1. F6 Sn1 Zn1 (#148), ion: F, by: vacancy, directions: 3: a learned potential (on structures that it relaxed and DFT didn't) 3D percolation barrier for fluorine vacancy hopping, computed with a machine-learning force field (MLFF) 1.26 eV
2. Pd13 Te2 (#2): r2SCAN meta-GGA theoretical density 11.43 g/cm^3, formation energy ΔEcp relative to the most competing phases 19 meV atom⁻¹, cohesion energy 4.00 eV/atom, electronic DOS g(EF) 0.65 per eV per atom